Computed values

formula  space group  theory  average distance from the Ti site to its 2 nearest neighbors [Å]
monoclinic Ba2 O2 S2 Ti1  P2_1/m  DFT-r2SCAN  1.770